First-principles data

one Pb adatom on free-standing monolayer h-BN with a tetravacancy (one N and its three neighbours removed) whose 6 rim atoms each hold one H, adatom at its adsorption site, supercell with 74 sheet atoms; HSE06+rVV10 on r²SCAN+rVV10 geometries; E_HOMO − E_vac (atom side): -4.22 eV; E_LUMO vs. vacuum level on the side with the atom: -2.28 eV
amorphous In-Ga-Zn-O (In:Ga:Zn = 3:2:1), O atom (of those within 4 Å) whose 1s level changes most at an O vacancy (charge +2); r²SCAN with half a core hole (remark: such values missed their lab check; a learned potential made the glass; some sites aren't minima in HSE06; some sites include a lasting rearrangement of the glass); O K-edge absorption centroid shift relative to the same atom without the defect, averaged over 36 sites: -0.14 eV; change in centroid energy of an atom's O K-edge absorption on introducing the defect, lowest of 36 sites: -0.87 eV; change in centroid energy of an atom's O K-edge absorption on introducing the defect, highest of 36 sites: 0.47 eV; 1σ spread in the O K-edge centroid shift across 36 sites: 0.24 eV; site-averaged oxygen K-edge X-ray absorption centroid shift (4 sites bonded to 2 indium and 1 gallium atoms, each referenced to the same atom without the defect): -0.11 eV; ΔE_centroid(O K-edge), defect minus pristine at the same atom, mean of 5 sites bonded to 2 In, 1 Ga and 1 Zn: -0.13 eV
initially bare Au(100), after adsorbing 11.9 S per nm², 1.34 nm² cell; rev-vdW-DF2//r²SCAN+rVV10 (remark: a rebuilt layer, which a real surface needn't reach; r2SCAN+rVV10 missed its lab check on level shifts); electronic work function: 6.00 eV; Δφ vs. the unmodified surface: 0.70 eV
(110)-oriented silicon with hydrogen surface termination outside the reaction site, band of the Ge-Si stretch of SiH2 bonded to C and Ge (one mode per cell) at the reacting site after the step SiH3CH3(g) → SiH2CH3* + H* (at two bonded surface atoms (bare Ge and bare Ge)), A_cell = 1.3 nm²; rev-vdW-DF2 (remark: not checked against measurements; the product may have lower forms; less sure, as it couples to atoms that were held); IR intensity per cell from the dynamic dipole normal to the surface: 0.0 km/mol